## Zn2CdHg3Te6 in Cm
GGA-PBEsol results
alloy formation enthalpy from the Cm parent compounds ZnHgTe2 and CdHgTe2: 6.832 meV atom⁻¹